Within PBEsol on HSE06 geometries, the Mg–Cu complex (Mg(Al)–Cu(i)) in sapphire (Al2O3) (charge -1, spin 1/2, about C3 symmetry, nucleus: Cu with 2 Al at 2.12 to 2.35 Å and 6 O at 2.14 to 2.18 Å, part of the defect, 2.12 Å from the atom with the most spin) (remark: not checked against measurements; this charge is never the stable one) is found to have an e²Qq/h for ⁶³Cu of -17.5 MHz.